r2SCAN+U gives SrMn2(P2O7)2 (space group P-1) a mean atoms-in-molecules (AIM) charge on Sr of 1.72 e, a mean atoms-in-molecules (AIM) charge on Mn of 1.98 e, a mean atoms-in-molecules (AIM) charge on P of 3.89 e and a mean atoms-in-molecules (AIM) charge on O of -1.52 e.

r²SCAN predicts that tetragonal ScPd2Ag (space group No. 123) has an enthalpy of formation of -0.6 eV/atom.

r²SCAN gives monoclinic CaB3O4(OH)3·H2O (space group No. 14) a mh* (2° from c) of 5.0 m_e, a hole eff. mass (b direction) of 11 m_e and a valence-band hole effective mass at an angle of 2° to the reciprocal axis a* of 42 m_e.

r²SCAN predicts that tetragonal Ti2Cu2Au (space group No. 127) has a Ti 3d PDOS per atom integrated over occupied states of 3.0, an occupied Ti 3d band centre relative to EF of -1.88 eV, a Cu 3d PDOS per atom integrated over occupied states of 9.6, an occupied Cu 3d band centre relative to EF of -3.77 eV, an Au 5d PDOS per atom integrated over occupied states of 9.6 and an occupied Au 5d band centre relative to EF of -5.17 eV.

r²SCAN predicts that tetragonal ScPt5P (space group No. 123) has a D(EF) with spin-orbit interaction of 0.16 per eV per atom and an E_coh with spin-orbit coupling of 5.60 eV/atom.

r²SCAN gives rhombohedral YPt4CuAl2 (space group No. 166) a D(EF) with spin-orbit interaction of 0.38 per eV per atom and an E_coh with spin-orbit coupling of 5.39 eV/atom.

r2SCAN+rVV10 predicts that monoclinic In2GaBi (space group No. 11) has a PDOS(EF) of indium 5s orbitals per eV per atom of In of 0.12, a PDOS(EF) of indium 5p orbitals per eV per atom of In of 0.26, a PDOS(EF) of gallium 4s orbitals per eV per atom of Ga of 0.088, a PDOS(EF) of gallium 4p orbitals per eV per atom of Ga of 0.30, a PDOS(EF) of bismuth 6s orbitals per eV per atom of Bi of 0.039 and a PDOS(EF) of bismuth 6p orbitals per eV per atom of Bi of 0.48.

r²SCAN predicts that SrPuV2O8 (space group I-4m2) has an electron effective mass of 13.00 m_e.

r²SCAN predicts that monoclinic BaFe3As3 (space group No. 11) has a saturation magnetization of 0.62 T and an electron spin polarisation at εF of 4 %.

r2SCAN+U gives MgFe2O(PO4)2 (space group Pnma) an effective density of states in the valence band at 300 K of 1.1e+21 cm^-3, a ΔE to next VB (same spin) of 0.00 eV and a depth of the opposite-spin valence-band top below the VBM of 0.01 eV.

r²SCAN gives monoclinic ZnPdGaO4 (space group No. 12) an enthalpy of formation of -1.4 eV/atom.

r2SCAN shifted to the HSE06 gap gives trigonal AgWAsO6 (space group No. 163) a n∞ of 2.23, an electronic dielectric constant of 4.96, a RI at 589 nm of 2.38, a static electronic birefringence of 0.151, a birefringence at 589 nm of 0.162 and an optical absorption edge at 1 μm⁻¹ (direct transitions only) of 1.80 eV.

r2SCAN+rVV10 gives triclinic C16H15IN2 (space group No. 2) an enthalpy of formation of 0.0 eV/atom.

r²SCAN predicts that monoclinic Ca2ZrSi4O12 (space group No. 11) has a B of 91.2 GPa.

r²SCAN predicts that tetragonal Mg3Pd12Te (space group No. 123) has an unscreened plasma frequency of 3.46 eV, a vF,rms of 2.75 ×10⁵ m/s, a figure of merit ρ0λ of 14.1 ×10⁻¹⁶ Ω m², a minimum unscreened plasma frequency of 3.13 eV, a maximum Drude plasma frequency of 3.62 eV and a resistivity scaling figure of merit ρλ for the best axis of 12.6 ×10⁻¹⁶ Ω m².

r²SCAN gives orthorhombic Mg5VRh6 (space group No. 65) a real part ε1 of the complex permittivity for 633 nm light of -1.1 and an optical dielectric constant (imaginary part, 633 nm) of 27.

r²SCAN predicts that MnCo4Ni8 (space group C2/m) has a saturation magnetization of 1.37 T and an electron spin polarisation at εF of -70 %.

r²SCAN predicts that LaMg9Al2 (space group I41/amd) has an enthalpy of formation of -0.1 eV/atom.

r²SCAN predicts that tetragonal Pd7ZnSb2 (space group No. 139) has a resistivity × MFP, worst axis of 17.0 ×10⁻¹⁶ Ω m².

r²SCAN gives tetragonal Pd3CuAl4 (space group No. 123) an average atomic basin volume of palladium from Bader analysis of 21.9 Å^3, an average atomic basin volume of copper from Bader analysis of 17.4 Å^3 and an average atomic basin volume of aluminum from Bader analysis of 7.0 Å^3.

r2SCAN+rVV10 predicts that monoclinic RbCuScCl6 (space group No. 5) has a me* (DOS) of 5.4 m_e, a NC (300 K) of 3.2e+20 cm^-3, an energy separation to the next conduction band of the same spin of 2.55 eV, an opposite-spin CB edge relative to the overall CB minimum of 2.64 eV, a hole effective mass mh* of 16 m_e and a hole DOS effective mass of 14 m_e.

r²SCAN gives tetragonal Y4RuIr3 (space group No. 123) a shear modulus of 48.2 GPa, a modulus of elasticity in tension of 129 GPa, a transverse contraction ratio of 0.34, a crystallographic density Dx of 10.8 g/cm3, a B of 135 GPa and an A^U of 0.35.

r²SCAN predicts that monoclinic CuPt2Se4 (space group No. 10) has a Cu 3d PDOS per atom integrated over occupied states of 9.7, an occupied Cu 3d band centre relative to EF of -2.31 eV, a Pt 5d PDOS per atom integrated over occupied states of 8.5, an occupied Pt 5d band centre relative to EF of -4.02 eV, a Se 4p PDOS per atom integrated over occupied states of 4.4 and an occupied Se 4p band centre relative to EF of -4.00 eV.

r²SCAN predicts that monoclinic Au7Zn2Ga2 (space group No. 12) has a nearest-neighbour Ga–Ga distance of 2.46 Å, a nearest-neighbour bond length d(Au–Ga) of 2.56 Å and a nearest-neighbour bond length d(Au–Zn) of 2.62 Å.